Simulation summary

According to r2SCAN, KAu<sub>2</sub>SbSe<sub>4</sub> [I-42m] (same cell size and shape as KAg<sub>2</sub>SbSe<sub>4</sub>) has a frequency of the lowest Γ-point optical mode (negative values denote imaginary frequencies) of -59.18 cm-1.
At the HSE06 level, K2CoF2Br2 [C2/m] (remark: doubtful: two programs disagree under PBEsol) shows a theoretical bandgap energy of 4.71 eV.
According to r2SCAN, In<sub>4</sub>As<sub>2</sub>PSb [I-4] (ε<sub>biax</sub> = +1% in the (001) plane) has an average volume per atom of 29.6 A^3/atom.
At the MACE-MPA-0+D3(BJ) (machine-learned potential) level, RbCdIrBr4Cl2 [C2] (+2.4% biaxial strain in the (100) plane) shows an energy relative to the unstrained structure of 1.839 meV atom⁻¹ and a direction-averaged in-plane stress σ<sub>ip</sub> (positive for tension) of 0.392 GPa.
At the r2SCAN level, K<sub>2</sub>SCl<sub>4</sub>Br<sub>2</sub> [I4/m] shows a lattice constant a of 6.996 Å, a c-axis length of 10.16 Å, a density of 2.752 g/cm³, a mean nearest-neighbour distance of 2.592 Å and an avg. NN distance (Br) of 2.502 Å.
At the LDA level, Y<sub>6</sub>P<sub>3</sub>TeSe<sub>2</sub> [C2/m] shows a density of electronic states g(E) within roughly 0.4 eV on either side of the Fermi level of 0.352 states/eV per atom.
At the TPSS level, Hf<sub>4</sub>SnC<sub>2</sub>Se [P-6m2] shows an average volume per atom of 16.6 A^3/atom.
At the PET-OMAD-S (machine-learned potential) level, BeCu<sub>2</sub>PbSe<sub>4</sub> [I-42m] shows a frequency of the lowest Γ-point optical mode (negative values denote imaginary frequencies) of 58.20 cm-1.
According to HSE06, YIn3GaN5 [R3m] (on the lattice of ScIn3GaN5) has a theoretical direct gap E<sub>g</sub>,dir of 1.431 eV.
At the r2SCAN level, ScNb<sub>2</sub>Si<sub>2</sub> [P4/mbm] shows a density of electronic states g(E) within roughly 0.2 eV on either side of the Fermi level of 0.422 states/eV per atom.
At the r2SCAN+D3(BJ) level, SiSTe [R-3m] (ε<sub>biax</sub> = +1.5% in the (0001) plane) shows an average volume per atom of 23.1 A^3/atom.
According to PBEsol, CsAsSTe [R3m] has a C<sub>33</sub> of 74.46 GPa, a C<sub>44</sub> of 20.66 GPa, a ν (Hill average) of 0.282, a v<sub>L</sub> (polycrystal) of 3.453 km/s, a polycrystalline transverse sound velocity of 1.902 km/s and a Debye temperature from elastic constants of 204.4 K.
According to optB88-vdW, ZrCuAg2 [I-4m2] (on the lattice of ZrAuAg2) has a density of electronic states g(E) within roughly 0.2 eV on either side of the Fermi level of 0.755 states/eV per atom and a ⟨v<sub>F</sub>⟩ of 3.695 10⁵ m/s.
At the HSE06 level, Sn<sub>7</sub>S<sub>3</sub>Se<sub>4</sub> [R3m] (same cell size and shape as Pb<sub>7</sub>S<sub>3</sub>Se<sub>4</sub>) shows a theoretical direct gap E<sub>g</sub>,dir of 0.467 eV.
At the PBEsol level, Mg<sub>2</sub>CdHg<sub>2</sub>Te<sub>5</sub> [R3m] shows a shear modulus (VRH average) of 12.70 GPa, an aggregate Young's modulus Y (VRH) of 34.38 GPa, a C<sub>11</sub> of 58.83 GPa, a C<sub>12</sub> of 33.40 GPa and a C<sub>13</sub> of 26.66 GPa.
At the PBEsol level, AgAlTe<sub>2</sub> [P4<sub>2</sub>/m] (remark: without LO-TO splitting) shows a highest optical phonon frequency at Γ of 355 cm-1.
At the LDA level, NaLi<sub>2</sub>P [R3m] shows an electron effective mass m* of 0.17 m₀.
According to LDA, Bi<sub>6</sub>O<sub>8</sub>S [R-3] has an average volume per atom of 17.1 A^3/atom.
At the PBEsol level, Pt<sub>8</sub>Pd<sub>3</sub>Au [C2/m] shows a density of electronic states g(E) within roughly 0.4 eV on either side of the Fermi level of 1.448 states/eV per atom, a shear modulus (VRH average) of 65.54 GPa, an aggregate Young's modulus Y (VRH) of 181.2 GPa, an ω<sub>max</sub>(Γ) of the simulation cell of 215.8 cm-1, a mixing enthalpy with respect to I4/mmm Pt<sub>2</sub>Pd and I4/mmm Pt<sub>2</sub>Au of -1.260 meV atom⁻¹ and a ν (Hill average) of 0.382.
According to HSE06, Ca<sub>2</sub>RuPt<sub>3</sub> [R-3m] has a density of electronic states g(E) within roughly 0.4 eV on either side of the Fermi level of 0.537 states/eV per atom.
At the rSCAN level, Ti<sub>3</sub>W<sub>2</sub>Zn [Cmmm] shows a density of electronic states g(E) within roughly 0.2 eV on either side of the Fermi level of 0.919 states/eV per atom.
At the B3PW91 level, NaAgS [P4/nmm] shows a theoretical bandgap energy of 1.69 eV.
At the r2SCAN level, Pt<sub>3</sub>Ni<sub>2</sub>Au [P4/mmm] (2.5 GPa) (remark: doubtful) shows a frequency of the lowest Γ-point optical mode (negative values denote imaginary frequencies) of 48.61 cm-1.
According to PBEsol, Sr<sub>2</sub>RuHgO<sub>6</sub> [C2/m] (remark: without LO-TO splitting) has a highest optical phonon frequency at Γ of 664 cm-1.